Formula, Space group, System, Theory, Remark, ¹⁷⁷Hf principal hyperfine coupling constant (smallest in magnitude) [MHz], Intermediate-magnitude principal value of the ¹⁷⁷Hf hyperfine tensor [MHz], ¹⁷⁷Hf principal hyperfine coupling constant (largest in magnitude) [MHz]
HfO2, Pca21, "Al on Hf's site next to Sc on Hf's site, charge -1, spin 1/2, about C1 symmetry, nucleus: Hf with 7 O at 2.05 to 2.25 Å, 3.61 Å from the atom with the most spin", HSE06, this charge is never the stable one; the electron may be partly the host's own; the isotropic part lacks core polarization, -6.11, -6.75, -6.87
HfZrO4, Pc, "Si on Hf's site next to W on Hf's site, polar orthorhombic phase, Hf and Zr in alternate (001) planes, charge +1, spin 1/2, about C1 symmetry, nucleus: Hf with 7 O at 2.02 to 2.29 Å, 3.75 Å from the atom with the most spin", HSE06, hardly checked against measurements for such a metal; the isotropic part lacks core polarization, 3.90, 4.06, 5.27